Relaxed structures from a DFT study of B on Al's site at the Al core of the perfect 60° dislocation in AlAs (F-43m)

They can include metastable forms and reference structures, such as a clean host or a free molecule. Learned potentials proposed many of the starting structures, and made any amorphous part.

The defect in the dipole's cell (Al287As288B, charge -2), relaxed in r2SCAN:
576
Lattice="18.933 -19.7561 -0.9002 22.6942 19.7561 0.4501 0 0 16.0645" pbc="T T T"
As 24.9 -0.411 -0.213
Al 27.161 0.501 -0.234
As 23.036 -3.693 -0.011
Al 18.335 -2.872 -0.025
Al 25.352 -2.852 0
As 20.887 -6.987 0.147
Al 23.198 -6.158 0.12
As 16.093 -3.748 0.068
As 20.659 -16.871 0.199
Al 23.033 -16.037 0.199
As 23.201 -13.566 0.225
Al 25.562 -12.768 0.238
As 25.621 -10.274 0.212
Al 20.938 -9.451 0.211
Al 27.965 -9.428 0.247
As 27.976 -6.909 0.177
Al 16.264 -6.194 0.217
Al 30.317 -5.973 0.234
As 30.359 -3.417 0.154
Al 16.125 -16.057 0.259
As 16.279 -13.601 0.323
Al 18.582 -12.75 0.26
As 18.631 -10.29 0.261
Al 14.063 -9.502 0.387
As 14.008 -7.071 0.394
Al 11.624 -3.017 0.422
As 11.119 -0.636 0.352
As 11.779 -10.322 0.516
Al 32.88 -2.673 0.475
Al 9.46 -6.388 0.624
As 40.479 -0.435 0.57
Al 35.918 0.449 0.646
As 7.141 -7.076 0.735
As 9.451 -4.001 0.752
As 33.472 -0.214 0.846
As 36.517 2.855 0.768
Al 5.165 -2.843 0.885
Al 34.483 7.018 0.903
Al 1.216 0.448 1.031
Al 32.199 3.898 0.965
As 32.177 6.306 1.029
As 5.746 -0.427 1.076
Al 8.186 0.338 1.078
As 8.854 2.758 1.129
Al 29.847 10.262 1.118
As 29.958 3.06 1.208
Al 11.36 3.467 1.249
As 11.332 6.016 1.229
Al 27.593 7.061 1.237
As 13.674 9.462 1.237
As 27.542 9.492 1.231
As 25.331 6.18 1.328
Al 13.665 6.942 1.298
As 20.68 9.451 1.334
Al 16.021 10.288 1.3
Al 22.989 10.291 1.312
As 16.09 12.775 1.289
As 23.046 12.752 1.33
Al 18.451 13.578 1.337
Al 25.349 13.619 1.294
As 16.253 2.846 1.433
Al 25.492 3.73 1.413
As 18.411 6.157 1.375
Al 20.724 6.986 1.374
As 18.659 16.04 1.382
As 25.535 16.072 1.367
Al 21.032 16.886 1.4
As 14.417 -0.526 1.528
As 23.237 2.859 1.491
Al 18.566 3.689 1.47
Al 16.662 0.392 1.636
As 21.38 -0.434 1.73
Al 23.656 0.419 1.737
As 28.507 -0.308 1.812
As 19.523 -3.713 2.005
As 26.639 -3.63 2.047
Al 21.807 -2.874 1.97
As 24.41 -6.965 2.142
Al 19.701 -6.171 2.147
Al 14.916 -2.918 2.056
Al 28.99 -2.741 2.11
Al 30.611 0.907 2.147
Al 19.544 -16.035 2.218
Al 22.05 -12.738 2.235
As 22.108 -10.268 2.22
Al 24.439 -9.444 2.211
As 17.419 -7.023 2.224
Al 26.741 -6.112 2.165
As 17.218 -16.902 2.252
As 19.722 -13.573 2.259
Al 15.153 -12.783 2.347
As 29.124 -10.319 2.271
Al 17.475 -9.477 2.274
As 31.484 -6.886 2.267
As 15.189 -10.334 2.379
Al 12.859 -6.277 2.418
Al 33.867 -6.128 2.389
As 12.739 -3.856 2.412
As 34.048 -3.657 2.421
Al 10.625 -9.555 2.546
Al 36.479 -2.86 2.497
As 10.601 -7.148 2.607
As 37.073 -0.445 2.581
Al 39.423 0.419 2.592
B 32.684 0.736 2.668
Al 6.052 -6.222 2.763
Al 8.447 -3.109 2.797
Al 35.453 3.693 2.8
As 6.134 -3.784 2.869
As 33.179 2.81 2.895
As 35.551 6.141 2.889
As 2.295 -0.404 3.04
As 9.014 -0.734 3.103
Al 4.674 0.443 3.079
As 5.24 2.874 3.106
Al 7.675 3.63 3.134
Al 31.027 7.068 3.058
As 30.996 9.486 3.105
As 7.787 6.124 3.152
As 28.742 6.269 3.223
Al 10.161 6.91 3.219
Al 12.51 10.344 3.228
Al 26.409 10.322 3.241
As 12.665 2.734 3.289
Al 28.833 3.84 3.274
As 14.885 6.136 3.329
Al 24.181 7.001 3.339
As 17.191 9.455 3.321
As 24.125 9.458 3.312
Al 19.524 10.276 3.341
As 19.593 12.743 3.345
As 26.438 12.762 3.284
Al 21.923 13.584 3.345
Al 13.134 0.267 3.437
As 26.633 2.883 3.416
Al 14.994 3.647 3.403
As 21.892 6.16 3.385
Al 17.217 6.976 3.37
As 22.132 16.044 3.402
Al 24.467 16.922 3.388
As 19.777 2.862 3.499
Al 22.066 3.7 3.483
As 17.89 -0.439 3.686
Al 20.165 0.412 3.697
Al 27.145 0.47 3.732
As 24.88 -0.422 3.765
As 23.033 -3.699 4.005
Al 18.332 -2.875 3.99
Al 25.35 -2.857 4.021
Al 23.194 -6.162 4.136
As 16.09 -3.752 4.083
As 20.664 -16.872 4.218
Al 23.035 -16.037 4.217
As 23.202 -13.567 4.242
As 25.621 -10.276 4.228
Al 20.936 -9.453 4.225
As 20.884 -6.99 4.162
As 27.976 -6.913 4.194
Al 16.26 -6.198 4.232
Al 30.318 -5.975 4.248
As 30.372 -3.429 4.158
Al 16.115 -16.061 4.271
As 16.279 -13.605 4.338
Al 18.581 -12.753 4.273
Al 25.563 -12.769 4.254
As 18.629 -10.293 4.276
Al 27.965 -9.429 4.262
As 33.539 -0.254 4.325
Al 14.054 -9.512 4.401
As 14.004 -7.079 4.408
Al 11.625 -3.016 4.438
Al 32.899 -2.683 4.37
As 11.119 -0.635 4.369
As 11.77 -10.342 4.528
Al 9.46 -6.385 4.639
As 40.493 -0.438 4.599
Al 35.947 0.427 4.553
As 7.14 -7.068 4.749
As 9.451 -3.998 4.767
As 36.51 2.843 4.79
Al 5.164 -2.844 4.901
Al 34.457 6.992 4.917
Al 32.143 3.798 4.963
As 32.161 6.235 5.013
As 5.741 -0.426 5.094
Al 8.182 0.338 5.096
Al 1.223 0.447 5.057
As 8.853 2.758 5.146
Al 29.843 10.271 5.129
As 11.331 6.016 5.246
Al 27.578 7.088 5.222
As 27.534 9.514 5.229
As 29.903 2.989 5.265
Al 11.36 3.467 5.266
As 25.331 6.17 5.337
Al 13.664 6.943 5.316
As 13.673 9.464 5.257
Al 16.021 10.289 5.322
Al 22.992 10.291 5.326
As 16.089 12.774 5.308
As 23.045 12.752 5.347
Al 25.351 13.614 5.308
As 16.255 2.847 5.449
Al 25.497 3.713 5.431
As 18.413 6.158 5.392
Al 20.727 6.986 5.389
As 20.682 9.451 5.35
Al 18.45 13.576 5.355
As 18.66 16.037 5.405
As 25.533 16.07 5.384
Al 21.033 16.886 5.419
As 14.419 -0.525 5.544
As 23.234 2.858 5.501
Al 18.569 3.689 5.484
As 21.375 -0.434 5.736
Al 16.665 0.393 5.651
Al 23.652 0.417 5.736
As 28.266 -0.415 5.769
As 19.521 -3.712 6.019
Al 21.805 -2.874 5.984
As 26.619 -3.67 6.066
Al 14.918 -2.916 6.071
Al 28.966 -2.756 6.095
Al 19.539 -16.039 6.232
As 22.101 -10.276 6.235
Al 24.432 -9.456 6.227
As 17.421 -7.015 6.239
As 24.396 -6.983 6.158
Al 19.703 -6.168 6.162
Al 26.723 -6.135 6.184
As 17.212 -16.906 6.264
As 19.717 -13.577 6.274
Al 22.045 -12.744 6.25
As 29.126 -10.315 6.287
Al 17.483 -9.467 6.289
As 31.483 -6.871 6.287
Al 15.173 -12.758 6.361
As 15.199 -10.314 6.394
Al 12.861 -6.275 6.432
Al 33.859 -6.087 6.391
As 12.741 -3.854 6.426
As 34.025 -3.597 6.404
Al 36.464 -2.849 6.507
Al 32.676 0.592 6.511
Al 30.204 0.825 6.521
Al 10.626 -9.551 6.555
As 10.604 -7.144 6.62
As 37.021 -0.434 6.57
Al 39.388 0.419 6.598
Al 6.052 -6.22 6.78
Al 8.447 -3.108 6.813
Al 35.47 3.75 6.822
As 6.133 -3.783 6.886
As 35.581 6.186 6.903
As 33.201 2.987 6.956
Al 31.022 7.065 7.038
As 9.014 -0.733 7.12
As 2.293 -0.406 7.066
Al 4.673 0.441 7.101
As 5.24 2.873 7.124
As 31 9.486 7.105
Al 7.674 3.631 7.151
Al 28.796 3.945 7.22
As 7.787 6.125 7.169
As 28.71 6.357 7.219
Al 10.161 6.913 7.235
Al 12.51 10.354 7.246
As 12.667 2.734 7.306
As 14.887 6.136 7.346
Al 24.187 7.001 7.347
As 17.193 9.456 7.34
As 24.127 9.458 7.326
Al 26.412 10.319 7.257
As 26.439 12.76 7.301
As 26.641 2.867 7.428
Al 14.997 3.648 7.419
As 21.896 6.16 7.401
Al 17.22 6.977 7.388
Al 19.526 10.277 7.358
As 19.591 12.745 7.366
Al 21.922 13.584 7.364
As 22.128 16.044 7.424
Al 24.465 16.919 7.407
Al 13.136 0.267 7.453
As 19.777 2.863 7.515
Al 22.066 3.699 7.495
As 17.894 -0.436 7.702
Al 20.17 0.414 7.71
Al 27.096 0.423 7.738
As 24.816 -0.423 7.788
As 23.024 -3.706 8.019
Al 18.335 -2.871 8.006
Al 25.335 -2.851 8.025
As 16.093 -3.745 8.1
As 20.656 -16.873 8.234
Al 23.03 -16.039 8.233
As 25.62 -10.278 8.244
Al 20.935 -9.456 8.242
As 20.88 -6.993 8.178
As 27.976 -6.914 8.211
Al 16.266 -6.19 8.248
Al 23.19 -6.166 8.151
As 30.363 -3.401 8.175
Al 16.119 -16.062 8.286
As 23.2 -13.568 8.258
Al 18.583 -12.753 8.29
Al 25.561 -12.77 8.27
As 18.629 -10.293 8.292
Al 27.964 -9.429 8.279
Al 30.311 -5.955 8.267
As 16.283 -13.604 8.353
Al 14.065 -9.494 8.417
As 14.01 -7.064 8.425
Al 32.925 -2.72 8.432
As 11.121 -0.634 8.384
As 11.782 -10.309 8.544
Al 11.626 -3.015 8.453
As 33.661 -0.367 8.565
As 40.454 -0.429 8.618
Al 35.992 0.408 8.615
Al 9.462 -6.385 8.653
As 7.144 -7.072 8.761
As 9.453 -3.998 8.782
As 36.52 2.839 8.797
Al 5.164 -2.846 8.919
Al 34.477 7.032 8.927
Al 32.147 3.934 8.981
As 32.167 6.343 9.033
As 5.74 -0.428 9.113
Al 8.182 0.338 9.113
Al 1.199 0.447 9.073
Al 29.848 10.266 9.138
Al 30.24 0.888 9.198
As 8.854 2.758 9.163
As 29.857 3.285 9.264
Al 11.361 3.468 9.281
As 11.332 6.017 9.262
Al 13.665 6.946 9.331
Al 27.577 7.098 9.253
As 13.673 9.468 9.272
As 27.536 9.521 9.257
Al 16.017 10.306 9.333
Al 22.995 10.289 9.343
As 16.076 12.798 9.318
Al 25.353 13.611 9.326
Al 25.488 3.72 9.413
As 18.416 6.161 9.41
As 25.331 6.176 9.353
Al 20.731 6.986 9.405
As 20.684 9.452 9.368
As 23.046 12.751 9.364
Al 18.442 13.586 9.372
As 18.643 16.049 9.422
As 25.533 16.067 9.402
Al 21.019 16.891 9.436
As 16.259 2.849 9.466
As 23.228 2.86 9.519
Al 18.572 3.691 9.502
As 14.424 -0.522 9.561
Al 16.671 0.395 9.669
As 21.359 -0.436 9.765
As 28.238 -0.345 9.823
Al 23.629 0.418 9.756
As 19.52 -3.713 10.037
Al 21.803 -2.875 9.998
As 26.62 -3.65 10.07
Al 14.92 -2.913 10.089
Al 28.953 -2.702 10.106
Al 24.434 -9.451 10.243
As 24.4 -6.976 10.174
Al 19.703 -6.169 10.179
Al 26.727 -6.121 10.194
As 17.211 -16.904 10.284
Al 19.538 -16.038 10.25
As 19.72 -13.576 10.291
Al 22.047 -12.742 10.267
As 22.104 -10.274 10.252
As 29.124 -10.318 10.304
Al 17.484 -9.466 10.306
As 17.422 -7.015 10.256
As 31.478 -6.875 10.3
Al 15.174 -12.756 10.373
As 15.201 -10.313 10.41
Al 12.863 -6.269 10.45
Al 33.858 -6.109 10.433
As 12.742 -3.849 10.444
As 34.02 -3.635 10.472
Al 36.451 -2.854 10.536
Al 32.455 0.67 10.512
Al 10.629 -9.542 10.573
As 10.605 -7.137 10.638
As 37.018 -0.436 10.648
Al 39.382 0.42 10.646
Al 6.057 -6.226 10.796
Al 8.45 -3.11 10.829
Al 35.474 3.753 10.815
As 6.137 -3.788 10.901
As 33.199 3.004 10.93
As 35.58 6.189 10.911
As 9.017 -0.735 11.134
As 2.279 -0.405 11.081
Al 4.664 0.441 11.116
As 5.236 2.872 11.14
Al 31.018 7.095 11.068
As 30.997 9.509 11.132
Al 7.672 3.63 11.167
As 7.785 6.123 11.185
As 12.668 2.736 11.322
Al 28.752 3.967 11.267
As 28.708 6.375 11.272
Al 10.16 6.911 11.251
As 24.131 9.457 11.345
Al 26.415 10.319 11.285
Al 12.507 10.352 11.26
As 26.442 12.759 11.321
Al 14.998 3.65 11.435
As 14.887 6.139 11.361
As 21.898 6.161 11.421
Al 17.218 6.985 11.402
Al 24.189 7.001 11.367
As 17.188 9.469 11.354
Al 19.525 10.282 11.373
As 19.587 12.75 11.38
Al 21.919 13.586 11.378
As 22.122 16.047 11.438
Al 24.461 16.919 11.423
Al 13.137 0.269 11.469
As 19.781 2.864 11.536
As 26.6 2.916 11.456
Al 22.071 3.701 11.515
As 17.895 -0.435 11.726
Al 20.171 0.415 11.74
As 24.825 -0.418 11.815
Al 27.063 0.502 11.753
As 23.029 -3.7 12.036
Al 18.335 -2.871 12.024
Al 25.342 -2.849 12.036
As 16.093 -3.746 12.117
As 20.884 -6.99 12.194
As 27.972 -6.913 12.224
Al 23.194 -6.162 12.167
As 30.349 -3.412 12.183
As 20.656 -16.873 12.252
Al 16.111 -16.062 12.3
Al 23.03 -16.038 12.25
As 23.2 -13.567 12.275
Al 18.582 -12.752 12.306
Al 25.561 -12.769 12.287
As 18.631 -10.292 12.309
As 25.619 -10.277 12.26
Al 20.937 -9.453 12.258
Al 27.963 -9.43 12.294
Al 16.266 -6.191 12.265
Al 30.308 -5.965 12.279
As 16.281 -13.603 12.368
Al 14.064 -9.497 12.432
As 14.009 -7.066 12.441
As 11.122 -0.632 12.4
Al 11.627 -3.014 12.471
Al 32.881 -2.712 12.468
As 11.779 -10.315 12.559
As 33.46 -0.296 12.615
Al 35.878 0.434 12.631
Al 9.463 -6.384 12.673
As 40.455 -0.432 12.653
As 7.144 -7.07 12.785
As 9.454 -3.997 12.801
As 36.502 2.847 12.807
Al 5.166 -2.847 12.932
Al 34.478 7.025 12.939
Al 32.182 3.919 12.963
As 32.165 6.327 13.049
As 5.743 -0.429 13.123
Al 8.184 0.337 13.126
Al 1.2 0.448 13.097
As 8.854 2.758 13.178
As 29.912 3.154 13.214
Al 29.849 10.27 13.169
Al 11.36 3.468 13.297
As 11.332 6.017 13.278
Al 13.665 6.946 13.347
Al 27.579 7.102 13.298
As 13.673 9.467 13.287
As 27.538 9.523 13.292
Al 25.353 13.612 13.343
As 18.414 6.16 13.422
As 25.33 6.189 13.385
Al 20.728 6.987 13.421
As 20.683 9.452 13.381
Al 16.017 10.303 13.358
Al 22.994 10.29 13.357
As 16.078 12.794 13.357
As 23.047 12.751 13.376
Al 18.443 13.584 13.392
As 18.642 16.046 13.445
As 25.536 16.067 13.415
As 16.256 2.848 13.482
As 23.231 2.862 13.549
Al 18.57 3.691 13.517
Al 25.481 3.738 13.462
Al 21.018 16.889 13.456
As 14.419 -0.524 13.578
Al 16.665 0.393 13.686
As 21.384 -0.429 13.793
As 28.265 -0.364 13.808
Al 23.66 0.425 13.796
Al 21.809 -2.871 14.017
Al 30.252 0.924 14.026
As 19.525 -3.709 14.054
As 26.627 -3.646 14.09
Al 14.918 -2.916 14.106
Al 28.977 -2.749 14.137
As 24.404 -6.972 14.19
Al 19.706 -6.165 14.195
Al 26.733 -6.122 14.211
As 17.201 -16.905 14.298
Al 19.534 -16.039 14.265
As 19.716 -13.576 14.308
Al 22.045 -12.741 14.283
As 22.104 -10.272 14.269
As 29.126 -10.314 14.32
Al 17.487 -9.464 14.322
Al 24.435 -9.449 14.259
As 17.425 -7.012 14.273
As 31.482 -6.871 14.315
Al 15.181 -12.75 14.39
As 15.203 -10.308 14.427
Al 12.862 -6.275 14.467
Al 33.855 -6.081 14.46
As 12.741 -3.854 14.461
As 34.006 -3.581 14.513
Al 10.63 -9.552 14.592
Al 36.449 -2.848 14.555
As 10.604 -7.145 14.656
As 36.941 -0.419 14.658
Al 39.344 0.424 14.659
Al 6.054 -6.223 14.815
Al 8.448 -3.11 14.846
Al 32.637 0.699 14.781
Al 35.507 3.772 14.84
As 6.135 -3.786 14.919
As 35.586 6.203 14.931
As 33.221 3.066 14.959
As 2.299 -0.407 15.089
Al 4.677 0.442 15.128
Al 31.039 7.069 15.099
As 9.014 -0.735 15.151
As 5.241 2.874 15.155
Al 7.675 3.631 15.182
As 7.787 6.125 15.201
As 31.001 9.487 15.154
As 12.666 2.733 15.337
Al 28.828 3.883 15.278
As 28.744 6.301 15.28
Al 10.162 6.913 15.267
Al 26.411 10.322 15.309
Al 12.511 10.353 15.276
As 26.439 12.762 15.341
As 14.886 6.135 15.376
As 21.892 6.162 15.438
Al 17.218 6.975 15.417
Al 24.18 7.008 15.391
As 17.193 9.453 15.367
As 24.125 9.463 15.364
Al 19.526 10.276 15.388
As 19.593 12.742 15.393
Al 21.924 13.582 15.392
As 22.132 16.041 15.449
Al 24.468 16.92 15.435
Al 13.134 0.266 15.485
As 26.642 2.903 15.476
Al 14.995 3.647 15.45
Al 22.063 3.703 15.538
As 19.775 2.864 15.552
As 17.891 -0.438 15.739
Al 20.166 0.414 15.753
